Au1 Ca1 Sb1 (space group P6₃/mmc, no. 194), (101̄1)-oriented surface, top layer a half-occupied layer of Ca, then Au; r²SCAN; outer atoms move out from slab middle (Ca): -0.65 Å
Au1 Te3 Y4 (space group Cmmm, no. 65), (201)-oriented surface, top layer Y, then Y₂AuTe₃; r²SCAN+rVV10; outer atoms move out from slab middle (Y): -0.32 Å
C1 Nb10 Si6 (space group P3̄1m, no. 162), (0001)-oriented surface, top layer a half-occupied layer of Nb, then Nb₃Si₃; r²SCAN; outer atoms move out from slab middle (Nb): -0.09 Å
MgPtSi (space group Pnma), (101) surface, ending in Mg2Si over Pt; r²SCAN; outer atoms move out from slab middle (Si): -0.12 Å
SmCo2In (space group Pmma), (100) surface, ending in half a plane of Co over SmCoIn; r²SCAN; outer atoms move out from slab middle (Co): -0.26 Å
In2 N3 Ti5 (space group R3̄m, no. 166), (011̄2)-oriented surface, top layer In, then Ti, Ti, N and TiN; r²SCAN; outer atoms move out from slab middle (In): 0.09 Å
Ge1 O5 Sn3 (space group P2₁, no. 4), (101)-oriented surface, top layer Sn, then Sn and 2 O; r²SCAN; outer atoms move out from slab middle (Sn): -0.02 Å
Ba3 Cl3 F6 In1 (space group P6₃/m, no. 176), (112̄0)-oriented surface, top layer Cl, then BaCl and BaF₂; r²SCAN; outer atoms move out from slab middle (Cl): -0.01 Å